Calculated properties

Compound & Space group & Functional & Remark & Formation energy [eV/atom] \\
\hline
NbTa$_{3}$Na$_{4}$O$_{12}$ & #229 & SevenNet-0 (machine-learned potential) & - & -2.6 \\
PSb$_{2}$Te$_{4}$ & #166 & rVV10 & - & 0.1 \\
Os2CoGe & F-43m & DFT (PBEsol) & - & 0.5 \\
RuTa$_{7}$ & #139 & hybrid DFT (HSE06) & doubtful: it includes the strain energy of another functional's geometry & -0.2 \\
Cu$_{7}$Co & #225 & MS1 & not the ground state; doubtful & 0.0 \\
Zn$_{4}$HgS$_{3}$Se$_{2}$ & #44 & hybrid DFT (HSE06) & - & -0.8 \\
Pb$_{3}$NiBa & #107 & DFT (r2SCAN) & - & -0.4 \\
Bi$_{2}$Te$_{2}$ICl & #156 & PET-MAD-S 1.6+D3(BJ) (machine-learned potential) & - & -0.6 \\